Computed values

Sr2AlNbO6 in P4/mmm, tetragonal by TPSS (remark: doubtful) => harmonic average of the effective mass of holes over crystal directions 1.223 m₀
HfNbO4 in C2/m, monoclinic by DFT (PBEsol) (remark: doubtful: it includes the strain energy of another functional's geometry) => ΔHf -2.98 eV/atom